## trigonal CsPaH2F8 (P-3, No. 147)
HSE results
theoretical least direct gap: 6.78 eV
theoretical band gap with spin-orbit coupling: 6.46 eV
theoretical least direct gap with spin-orbit coupling: 6.47 eV

## orthorhombic CuScHfSe4 (Imma, No. 74)
HSE results
theoretical least direct gap: 0.58 eV
theoretical band gap with spin-orbit coupling: 0.47 eV
theoretical least direct gap with spin-orbit coupling: 0.47 eV

## Cs2ZrAg2Po4 (C222)
HSE results
theoretical least direct gap: 1.91 eV
theoretical band gap with spin-orbit coupling: 1.52 eV
theoretical least direct gap with spin-orbit coupling: 1.75 eV

## cubic rubidium dodecahydro-closo-dodecaborate (Rb2B12H12) (Fm-3, No. 202)
HSE results
theoretical least direct gap: 6.69 eV
theoretical band gap with spin-orbit coupling: 6.67 eV

## BaYAgS3 (P21/m)
HSE results
theoretical least direct gap: 2.03 eV
theoretical band gap with spin-orbit coupling: 1.96 eV

## monoclinic AlCrCl6 (C2, No. 5)
HSE results
theoretical least direct gap: 4.09 eV

## orthorhombic Na5MnO4 (Pmn21, No. 31)
HSE results
theoretical least direct gap: 3.04 eV

## Na2AgGdBr6 (C2)
r²SCAN+rVV10 results
theoretical least direct gap: 2.56 eV

## monoclinic C10H11BrClNO3 (P21, No. 4)
r²SCAN+rVV10 results
theoretical least direct gap: 3.89 eV

## trigonal Cs2TbDyS4 (P-3m1, No. 164)
HSE results
remark: 4f levels left out
theoretical least direct gap: 3.71 eV

## orthorhombic Li2GeSiS4 (Pmn21, No. 31)
HSE results
theoretical least direct gap: 2.86 eV
theoretical band gap with spin-orbit coupling: 2.46 eV

## rhombohedral CaGa2As2 (R-3m, No. 166)
GW (G₀W₀@HSE06) results
theoretical least direct gap: 0.75 eV
quasiparticle weight at valence top: 0.77
quasiparticle weight at conduction bottom: 0.78
theoretical band gap with spin-orbit coupling: 0.69 eV
theoretical least direct gap with spin-orbit coupling: 0.75 eV

## tetragonal CsRbTl2Cl8 (I-4, No. 82)
HSE results
theoretical least direct gap: 3.86 eV
theoretical band gap with spin-orbit coupling: 3.84 eV
theoretical least direct gap with spin-orbit coupling: 3.84 eV

## hexagonal Y3AsTe3 (P63/m, No. 176)
HSE results
theoretical least direct gap: 0.57 eV
theoretical band gap with spin-orbit coupling: 0.43 eV
theoretical least direct gap with spin-orbit coupling: 0.43 eV

## triclinic C26H29HgNO3 (P1, No. 1)
HSE results
theoretical least direct gap: 4.00 eV
theoretical band gap with spin-orbit coupling: 3.82 eV
theoretical least direct gap with spin-orbit coupling: 3.98 eV

## Ca5SiO4(AsO4)2 (P212121)
HSE results
theoretical least direct gap: 5.64 eV
theoretical band gap with spin-orbit coupling: 5.60 eV

## tetragonal Cs2KIF8 (I-4m2, No. 119)
HSE results
theoretical least direct gap: 5.57 eV
theoretical band gap with spin-orbit coupling: 4.94 eV
theoretical least direct gap with spin-orbit coupling: 4.94 eV

## monoclinic Rb3Y2PuO6 (C2/m, No. 12)
HSE results
theoretical least direct gap: 2.47 eV

## monoclinic C14H12CdN8S2 (C2/c, No. 15)
HSE results
theoretical least direct gap: 4.67 eV
theoretical band gap with spin-orbit coupling: 4.63 eV

## monoclinic C12H16Br2N2Na2O7S2 (C2, No. 5)
HSE results
theoretical least direct gap: 4.60 eV
theoretical band gap with spin-orbit coupling: 4.54 eV

## orthorhombic SrBiO2I (Cmcm, No. 63)
GW (G₀W₀@r²SCAN) results
theoretical least direct gap: 5.01 eV
quasiparticle weight at valence top: 0.78
quasiparticle weight at conduction bottom: 0.83
theoretical band gap with spin-orbit coupling: 4.40 eV
theoretical least direct gap with spin-orbit coupling: 4.60 eV

## C16H12N2S4 (P-1)
HSE results
theoretical least direct gap: 3.55 eV
theoretical band gap with spin-orbit coupling: 3.50 eV

## LiTlUBr6 (P-31c)
HSE results
theoretical least direct gap: 2.89 eV

## tetragonal lanthanum arsenate (LaAsO4) (I41/amd, No. 141)
HSE results
theoretical least direct gap: 6.12 eV
theoretical band gap with spin-orbit coupling: 6.11 eV